{"formula": "freestanding (101)-oriented tetragonal Hf0.5Zr0.5O2 (P42/nmc) thin film with a thickness of 6 cation layers", "case": "indexed on a 3.6 × 3.6 × 5.2 Å cell, Hf and Zr in alternate planes, bare, doped with 1 N for O and 1 F for O per 45 Å² cell, dopants in the second cation layer", "xc": "one-shot HSE06 on r2SCAN+rVV10 orbitals and geometries", "remark": "the same calculation in r2SCAN+rVV10 missed its lab check; the doped film is only metastable; the doped film is only metastable with the dopants in the middle", "segregation energy E_seg relative to the slab center (negative = favorable) [eV per N]": -0.511}
{"formula": "unsupported 6-cation-layer ZrO2 (111) slab cleaved from the monoclinic P21/c phase", "case": "bare, doped with 2 N for O and 1 O vacancy per 49 Å² cell, dopants in the outermost cation layer", "xc": "one-shot HSE06 on r2SCAN+rVV10 orbitals and geometries", "remark": "the same calculation in r2SCAN+rVV10 missed its lab check", "segregation energy E_seg relative to the slab center (negative = favorable) [eV per N]": -0.506}